Compound & Case & Theory & Remark & Arrhenius desorption activation energy of the intact molecule at 250 °C [eV] & log10 of the molecular desorption rate constant in s⁻¹ at 150 °C & log10 of the molecular desorption rate constant in s⁻¹ at 250 °C & log10 of the molecular desorption rate constant in s⁻¹ at 350 °C & log10 of the molecular desorption rate constant in s⁻¹ at 450 °C \\
\hline
dehydrated surface of amorphous SiO$_2$ bearing strained, exposed Si centers and 1.4 free OH groups per square nanometer & B2H6 adsorbed, in-plane cell area 1.45 nm² & transition-state theory on rev-vdW-DF2//r2SCAN+rVV10 & not checked against measurements; one patch of a glass that a learned potential made; the slab has a lower form & 0.28 & 11.0 & 11.7 & 12.1 & 12.4 \\